compound	system	functional	remark	result
amorphous InGaZnO4 (cooled at 3 K/ps)	O atom (bonded to 1 In, 1 Ga and 1 Zn; 2.96 Å from the defect) at interstitial H (charge +1; as a hydroxyl; nearest metals Zn at 2.4 Å, In at 2.6 Å, In at 2.7 Å, In at 2.8 Å and In at 2.8 Å)	r2SCAN meta-GGA	not checked against measurements; a learned potential made the glass; without the cell's charged background, about 0.2 eV higher per unit of positive charge; with the core hole its sign may differ	initial-state O 1s binding-energy shift (relative to its element's mean in the defect-free film) -0.22 eV; initial-state O 1s binding-energy shift (relative to the same atom without the defect) -0.18 eV
amorphous SiO2 surface with 4.1 OH groups per nm²	band of the O-H stretch of hydrogen-bonded OH bonded to Si (the lower in wavenumber of 2 such; one mode per cell) at the reacting site before the step O-H* + SiH3(NiPr2) → O-SiH3* + HNiPr2, 1.5 nm² cell	r²SCAN+rVV10	one small patch, and a learned potential made the glass	mean length of the stretching bonds 0.973 Å; Cartesian force constant between the bond's two atoms (along the bond) 42.7 eV/Å²; hydrogen-bond length from H to O 1.70 Å